crystal & case & functional & remark & infrared intensity (per cell, field normal to the surface) [km/mol] \\
\hline
(101)-oriented alpha-cristobalite SiO$_{2}$ with 4.9 Q3 Si-OH surface sites per nm² & band of the Si-O stretch of OH bonded to Si (mixed with the bend of OH bonded to Si; motion of the slab's own bonds; the lower in wavenumber of 2 such; 3 modes per cell) at the reacting site before the step Al-O-H* + HfCl4 → Al-O-HfCl3* + HCl (earlier: AlMe3 monomer binds at O-H and loses Me as CH4, then H2O replaces the grafted group's Me with OH, releasing CH4 (twice)), cell area 1.6 nm² & rev-vdW-DF2 & not checked against measurements & 330 \\